Computed values

Crystal  Space group  Theory  Result  measured
galena (lead(II) sulfide)  Fm-3m, No. 225  HSE  theoretical smallest valence-to-conduction band separation at the same k-point 0.87 eV  smallest direct gap = 0.41 eV (rocksalt, 300 K)
LiAlGeO4  Imma, No. 74  HSE  theoretical smallest valence-to-conduction band separation at the same k-point 6.03 eV; theoretical band gap including spin-orbit coupling 6.00 eV; density 4.36 g/cc; E_compound − E_competing phases 23 meV atom⁻¹  -
KNbO2  P63/mmc  HSE  theoretical smallest valence-to-conduction band separation at the same k-point 2.27 eV; theoretical band gap including spin-orbit coupling 1.83 eV  -
BaBe8As2P4  Immm, No. 71  HSE  theoretical smallest valence-to-conduction band separation at the same k-point 0.39 eV  -
ScGaO3  P63cm, No. 185  HSE  theoretical smallest valence-to-conduction band separation at the same k-point 5.11 eV; theoretical band gap including spin-orbit coupling 4.99 eV  -
In3O3(BO3)  P63/m, No. 176  HSE  theoretical smallest valence-to-conduction band separation at the same k-point 3.48 eV; theoretical band gap including spin-orbit coupling 3.47 eV  -
(B3P4H16)(BF4)  P1, No. 1  HSE  theoretical smallest valence-to-conduction band separation at the same k-point 6.99 eV  -
α-ruthenium tetraphosphide  -  HSE  theoretical smallest valence-to-conduction band separation at the same k-point 1.62 eV  band gap = 0.38 eV (r, CdP4 type, powder, 300 to 500 K, thermal gap, twice the resistivity activation energy, resistivity vs temperature)
Pb2NiTeO6  C2/m, No. 12  HSE  theoretical smallest valence-to-conduction band separation at the same k-point 3.53 eV; theoretical band gap including spin-orbit coupling 3.51 eV; density 9.12 g/cc; E_compound − E_competing phases 46 meV atom⁻¹  -
NOF3 (nitrogen oxide trifluoride)  P21/c, No. 14  HSE  theoretical smallest valence-to-conduction band separation at the same k-point 7.71 eV  -
GdWN3  Pna21, No. 33  HSE  theoretical smallest valence-to-conduction band separation at the same k-point 2.08 eV  -
Ge2As2S7  P-1, No. 2  HSE  theoretical smallest valence-to-conduction band separation at the same k-point 2.97 eV  -
ordered W0.5Mo0.5O3  Pc, No. 7  r²SCAN+U  theoretical smallest valence-to-conduction band separation at the same k-point 2.16 eV  -
K2CuAl3Te6  C2/c, No. 15  HSE  theoretical smallest valence-to-conduction band separation at the same k-point 2.69 eV  -
Ba3SnTe4Br2  Cmc21, No. 36  HSE  theoretical smallest valence-to-conduction band separation at the same k-point 1.99 eV; theoretical band gap including spin-orbit coupling 1.68 eV  -
FeAlN2  P-4m2, No. 115  HSE  theoretical smallest valence-to-conduction band separation at the same k-point 3.43 eV  -
Al3NbO6  P63/mmc, No. 194  r²SCAN+rVV10  theoretical smallest valence-to-conduction band separation at the same k-point 2.04 eV  -
MgSi2P2Cl2  R-3m, No. 166  HSE  theoretical smallest valence-to-conduction band separation at the same k-point 3.01 eV  -
ordered OsGa2.5Al0.5  Cmm2, No. 35  HSE  theoretical smallest valence-to-conduction band separation at the same k-point 1.53 eV  -
ordered AgMg2.5Cd1.5I9  C2, No. 5  HSE  theoretical smallest valence-to-conduction band separation at the same k-point 3.43 eV  -
1T-platinum(IV) sulfide  P-3m1, No. 164  HSE  theoretical smallest valence-to-conduction band separation at the same k-point 1.62 eV  -
BaS8  P2/c, No. 13  HSE  theoretical smallest valence-to-conduction band separation at the same k-point 3.03 eV; theoretical band gap including spin-orbit coupling 2.90 eV  -
B22P3S4  P-3m1  HSE  theoretical smallest valence-to-conduction band separation at the same k-point 4.01 eV  -
barite-type calcium sulphate  Pnma, No. 62  HSE  theoretical smallest valence-to-conduction band separation at the same k-point 8.32 eV  -